Computed values

crystal, case, theory, remark, minimum bond distance r_min(Co–Si) [Å], largest bond length d(Co–Si) [Å], Co–Hf bond length to the adsorbate [Å]
adsorbate-free CoSi2(111) cut to expose an intact Si-Co-Si sandwich layer, "surface Co atom (bonded to 7 Si, and to Hf of the adsorbate; 0.6 Å below the adsorbate-free surface's top heavy atom; one of 3 alike) beside reacted HfI4 (split into HfI3 (on Co and Si) and I (on Co and Si)), coverage 0.91 × 10¹⁴ cm⁻²", r2SCAN+rVV10, other products may be lower, 2.25, 2.37, 2.91